First-principles data

Q: What does r²SCAN+D3(BJ) give for Ga2SeS (R3m) (+1% uniaxial strain along [1-100], other dimensions held)?
A: The strain energy is 0.803 meV/atom and the applied uniaxial stress (σ > 0 for tension) is 1.111 GPa.

Q: What does r2SCAN meta-GGA give for CsMg4PAs2 (No. 123) ((100)-plane biaxial strain: +2%, cell clamped out of plane)?
A: The strain energy is 4.820 meV/atom and the average of the two in-plane principal stresses (tension taken as positive) is 1.400 GPa.

Task: estimate the PET-OMat-S (machine-learned potential) result for cadmium metaborate (CdB2O4) (No. 66) (uniaxial [100] strain of +1.6%, laterally clamped).
Answer: strain energy 3.379 meV/atom and applied uniaxial stress (σ > 0 for tension) 6.829 GPa

Task: estimate the HSE06 hybrid DFT result for alpha-WSnO4 (+0.5% (001) biaxial strain).
Answer: strain energy 0.329 meV/atom and average of the two in-plane principal stresses (tension taken as positive) 0.766 GPa

Task: estimate the EAM (force field) result for Pt5Pd (No. 65) (under +4.5% shear between [001] and [100]).
Answer: strain energy 7.592 meV/atom and shear stress τ 3.566 GPa

Task: estimate the DFT-LDA result for KSnFI2 (No. 11) (-3% (001) biaxial strain).
Answer: strain energy 6.179 meV/atom and average of the two in-plane principal stresses (tension taken as positive) -1.201 GPa

Q: What does GGA-PBEsol give for Cu3TaS2Te2 (Cmm2) (-1.5% uniaxial strain along [010])?
A: The strain energy is 1.034 meV/atom and the applied uniaxial stress (σ > 0 for tension) is -0.979 GPa.

Q: What does r2SCAN meta-GGA give for Mg3Te2S (No. 9) (+0.75% (001) biaxial strain)?
A: The strain energy is 0.839 meV/atom and the average of the two in-plane principal stresses (tension taken as positive) is 0.601 GPa.

Q: What does GGA-PBEsol give for Mg2AgZn2Hg (No. 12) (+0.75% (001) biaxial strain) (remark: doubtful)?
A: The strain energy is 0.968 meV/atom.

Q: What does mBEEF give for LiSn2I5 (No. 5) (uniaxial strain ∥ [100]: +2%) (remark: doubtful: the cell may not be fully relaxed)?
A: The strain energy is 0.191 meV/atom.

Task: estimate the GGA-PBEsol result for β-aluminium titanate (No. 63) (uniaxial strain ∥ [001]: +1%).
Answer: strain energy 0.714 meV/atom and applied uniaxial stress (σ > 0 for tension) 2.216 GPa

Q: What does r2SCAN meta-GGA give for Mg2AsP7 (P1) (+2% biaxial strain in the (001) plane, other dimensions held)?
A: The strain energy is 6.665 meV/atom and the average of the two in-plane principal stresses (tension taken as positive) is 2.527 GPa.

Q: What does r²SCAN+rVV10 give for 2H-tungsten diselenide (uniaxial strain ∥ [0001]: -1%)?
A: The strain energy is 0.388 meV/atom and the applied uniaxial stress (σ > 0 for tension) is -0.516 GPa.

Task: estimate the PET-MAD-S 1.6 (machine-learned potential) result for BeHF (No. 24) ((100)-plane biaxial strain: -3%, cell clamped out of plane).
Answer: strain energy 4.133 meV/atom and average of the two in-plane principal stresses (tension taken as positive) -2.205 GPa

Q: What does SevenNet-0 (machine-learned potential) give for Pb2SnSe2Te (No. 164) (+1.5% (10-10) biaxial strain)?
A: The strain energy is 2.344 meV/atom and the average of the two in-plane principal stresses (tension taken as positive) is 0.823 GPa.

Task: estimate the SevenNet-0 (machine-learned potential) result for Ga5AlP2As4 (R3) (+2.4% uniaxial strain along [1-100]).
Answer: strain energy 3.268 meV/atom and applied uniaxial stress (σ > 0 for tension) 1.926 GPa

Task: estimate the GGA-PBEsol result for HgZn3Se2Te2 (No. 156) (uniaxial [11-20] strain of +3%, laterally clamped).
Answer: strain energy 5.350 meV/atom and applied uniaxial stress (σ > 0 for tension) 2.124 GPa

Q: What does r2SCAN meta-GGA give for GaAl4N5 (Immm) (+1.5% uniaxial strain along [010])?
A: The strain energy is 1.832 meV/atom and the applied uniaxial stress (σ > 0 for tension) is 4.689 GPa.

Task: estimate the r2SCAN meta-GGA result for Cu2AlBS4 (No. 82) ((001)-plane biaxial strain: +1.6%, cell clamped out of plane).
Answer: strain energy 5.497 meV/atom and average of the two in-plane principal stresses (tension taken as positive) 3.274 GPa

Q: What does r2SCAN meta-GGA give for Fr2AgAsCl6 (No. 225) (-1.2% (001) biaxial strain)?
A: The strain energy is 1.304 meV/atom and the average of the two in-plane principal stresses (tension taken as positive) is -0.629 GPa.

Task: estimate the revTPSS result for zinc telluride (ZnTe) (uniaxial strain ∥ [001]: +2.4%).
Answer: strain energy 1.114 meV/atom and applied uniaxial stress (σ > 0 for tension) 1.021 GPa

Q: What does r²SCAN+D4 give for calcium indate (CaIn2O4) (No. 63) (+1.5% (100) biaxial strain)?
A: The strain energy is 5.770 meV/atom and the average of the two in-plane principal stresses (tension taken as positive) is 4.824 GPa.

Q: What does PET-OMAD-S+D3(BJ) (machine-learned potential) give for InTaO4 (Cmmm) (+4.5% biaxial strain in the (001) plane)?
A: The strain energy is 45.85 meV/atom and the average of the two in-plane principal stresses (tension taken as positive) is 12.57 GPa.

Task: estimate the rVV10 result for hafnium triselenide (HfSe3) (No. 11) (under +1.5% shear between [100] and [010]).
Answer: strain energy 0.457 meV/atom and shear stress τ 0.392 GPa

Task: estimate the r²SCAN+D3(BJ)-ATM result for CsSbCl6 (R-3) (+2.4% biaxial strain in the (0001) plane).
Answer: strain energy 2.615 meV/atom and average of the two in-plane principal stresses (tension taken as positive) 0.530 GPa

Task: estimate the r2SCAN meta-GGA result for In3Ga4P6As (R3m) (-1.5% biaxial strain in the (0001) plane).
Answer: strain energy 5.446 meV/atom and average of the two in-plane principal stresses (tension taken as positive) -2.596 GPa

Task: estimate the r²SCAN+rVV10 result for Pb2CdSn2S5 (R-3m) (-0.75% biaxial strain in the (0001) plane).
Answer: strain energy 0.787 meV/atom and average of the two in-plane principal stresses (tension taken as positive) -0.700 GPa

Q: What does r2SCAN meta-GGA give for germanium oxide (GeO2) (No. 33) (uniaxial strain ∥ [100]: -0.5%)?
A: The strain energy is 0.049 meV/atom and the applied uniaxial stress (σ > 0 for tension) is -0.207 GPa.

Q: What does rev-vdW-DF2 give for Li4NCl (No. 166) (+1% (0001) biaxial strain)?
A: The strain energy is 0.823 meV/atom and the average of the two in-plane principal stresses (tension taken as positive) is 1.005 GPa.

Q: What does r²SCAN+rVV10 give for CaSnS2 (No. 123) (+3% (001) biaxial strain)?
A: The strain energy is 18.96 meV/atom and the average of the two in-plane principal stresses (tension taken as positive) is 3.973 GPa.

Task: estimate the MACE-MPA-0 (machine-learned potential) result for CoB (Pnma) (+1.6% biaxial strain in the (001) plane, other dimensions held).
Answer: strain energy 7.682 meV/atom and average of the two in-plane principal stresses (tension taken as positive) 9.606 GPa

Task: estimate the PET-OMat-S (machine-learned potential) result for Ag2B2SeTe3 (C2) (-1.5% biaxial strain in the (001) plane).
Answer: strain energy 2.589 meV/atom and average of the two in-plane principal stresses (tension taken as positive) -1.183 GPa